| crystal | space group | functional | remark | net spin moment [μB per atom] |
|---|---|---|---|---|
| Hg1 Pt1 | P4/n | r2SCAN | - | 0.00 |
| Al1 Ir1 Mg1 Na1 O6 | R3 | r2SCAN+rVV10 | the magnetic order is undecided | 0.00 |
| Ir1 Mn4 Rh1 | P4/mmm | r2SCAN | - | 0.01 |
| Cl6 Hg1 Re1 | C2 | r2SCAN+rVV10 | - | 0.00 |
| ordered Ta0.125Nb0.875Mn2Sn | Fm-3m | r2SCAN | - | 1.37 |
| Li1 Mn1 P1 | Pnma | r2SCAN | - | 0.00 |
| Ag1 S18 V9 Y2 | C2/m | r2SCAN | the magnetic order is undecided | 0.40 |
| Co6 Si1 W1 | P-6m2 | r2SCAN | the magnetic order is undecided | 0.71 |
| Ag1 Cs1 F1 N1 O3 | P-6m2 | r2SCAN | - | 0.00 |
| Ge1 Mg1 O3 | P21/m | r2SCAN | - | 0.00 |
| B14 C1 | P1 | SCAN | - | 0.00 |
| Al13 Au10 Sm2 | I-4m2 | r2SCAN | 4f moments left out | 0.00 |